Simulation summary

Formula & Case & Theory & Remark & Minimum Cl–Co bond distance to the substrate [Å] & Longest Cl–Co bond length to the surface [Å] & z − z(top heavy atom of the adsorbate-free surface) [Å] \\
\hline
bare Co(0001) & Cl atom (bonded to 3 Co of the surface; one of 2 alike) of reacted Cl2 (split into 2 × Cl (on Co)), coverage 1.19 per nm² & r2SCAN+rVV10 & other products may be lower & 2.33 & 2.34 & 1.9 \\